Simulation summary

Crystal & Space group & Functional & Result \\
\hline
Ba$_3$OTe$_2$ & No. 62 & r²SCAN+rVV10 & elastic modulus c$_{11}$ 44.6 GPa; elastic modulus c$_{12}$ 26.3 GPa; elastic modulus c$_{13}$ 19.0 GPa; elastic modulus c$_{22}$ 59.2 GPa; elastic modulus c$_{23}$ 19.8 GPa; elastic modulus c$_{33}$ 55.0 GPa \\
C$_4$H$_8$BNaO$_4$ & No. 15 & r²SCAN+rVV10 & elastic modulus c$_{46}$ -5.9 GPa \\
Fe$_3$ZnAl$_4$ & No. 123 & DFT-r2SCAN & elastic modulus c$_{11}$ 195 GPa; elastic modulus c$_{12}$ 110 GPa; elastic modulus c$_{13}$ 82.1 GPa; elastic modulus c$_{33}$ 205 GPa; elastic modulus c$_{44}$ 93.7 GPa; elastic modulus c$_{66}$ 138 GPa \\
SrY$_5$S$_6$ & No. 12 & DFT-r2SCAN & elastic modulus c$_{44}$ 74.1 GPa; elastic modulus c$_{55}$ 74.9 GPa; elastic modulus c$_{66}$ 52.8 GPa; elastic modulus c$_{15}$ -31.1 GPa; elastic modulus c$_{25}$ 32.0 GPa; elastic modulus c$_{35}$ 0.1 GPa \\
Sc$_4$MnAl$_3$ & No. 47 & DFT-r2SCAN & elastic modulus c$_{11}$ 100 GPa; elastic modulus c$_{12}$ 64.2 GPa; elastic modulus c$_{13}$ 63.9 GPa; elastic modulus c$_{22}$ 171 GPa; elastic modulus c$_{23}$ -2.0 GPa; elastic modulus c$_{33}$ 167 GPa \\
hexahydroborite (Ca[B(OH)$_4$]$_2$·2H$_2$O) & - & r²SCAN+rVV10 & elastic modulus c$_{44}$ 33.8 GPa; elastic modulus c$_{55}$ 13.8 GPa; elastic modulus c$_{66}$ 12.7 GPa; elastic modulus c$_{15}$ -1.7 GPa; elastic modulus c$_{25}$ -7.6 GPa; elastic modulus c$_{35}$ -3.1 GPa \\
Gd$_2$CoGe$_2$ & No. 12 & DFT-r2SCAN & elastic modulus c$_{11}$ 138 GPa; elastic modulus c$_{12}$ 60.6 GPa; elastic modulus c$_{13}$ 38.7 GPa; elastic modulus c$_{22}$ 172 GPa; elastic modulus c$_{23}$ 42.0 GPa; elastic modulus c$_{33}$ 170 GPa \\
Ca2Pd2Sn & C2/c & DFT-r2SCAN & elastic modulus c$_{11}$ 105 GPa; elastic modulus c$_{12}$ 44.3 GPa; elastic modulus c$_{13}$ 56.8 GPa; elastic modulus c$_{22}$ 92.7 GPa; elastic modulus c$_{23}$ 50.2 GPa; elastic modulus c$_{33}$ 94.1 GPa \\
TiMo$_5$ & No. 12 & DFT-r2SCAN & elastic modulus c$_{46}$ -19.6 GPa \\
BiGa$_2$Se$_4$ & No. 126 & r²SCAN+rVV10 & elastic modulus c$_{11}$ 52.9 GPa; elastic modulus c$_{12}$ 3.6 GPa; elastic modulus c$_{13}$ 10.7 GPa; elastic modulus c$_{33}$ 86.3 GPa; elastic modulus c$_{44}$ 18.0 GPa; elastic modulus c$_{66}$ 15.1 GPa \\
CoIr$_5$ & No. 12 & DFT-r2SCAN & elastic modulus c$_{44}$ 160 GPa; elastic modulus c$_{55}$ 225 GPa; elastic modulus c$_{66}$ 247 GPa; elastic modulus c$_{15}$ -30.6 GPa; elastic modulus c$_{25}$ 16.3 GPa; elastic modulus c$_{35}$ 13.8 GPa \\
alpha-PdBi$_2$ & No. 12 & DFT-r2SCAN & elastic modulus c$_{11}$ 78.8 GPa; elastic modulus c$_{12}$ 38.7 GPa; elastic modulus c$_{13}$ 40.2 GPa; elastic modulus c$_{22}$ 87.6 GPa; elastic modulus c$_{23}$ 47.5 GPa; elastic modulus c$_{33}$ 109 GPa \\